Compound  Symmetry  Case  Theory  Result
rhombohedral Mg₃In₂Se₆  R3̄m  -  r2SCAN+rVV10  energy of formation -1.11 eV/atom
monoclinic Cu₃SnP₇  P2₁/m  -  r²SCAN  electron mass in the lightest direction 0.22 mₑ; electron mass in the heaviest direction 1.19 mₑ; electrons' distance to the next band at their edge 0.44 eV; electrons' least distance to the next band, among the states near their edge 0.30 eV; distance from the electrons' edge to the other spin's 0.00 eV; hole mass in the lightest direction 0.31 mₑ
cubic Nb₆InBi  Pm3̄  (100) facet  r²SCAN  surface energy 1.90 J/m2
orthorhombic K₂SnTe₃  Cmce  (111) facet  r2SCAN+rVV10  surface energy 0.36 J/m2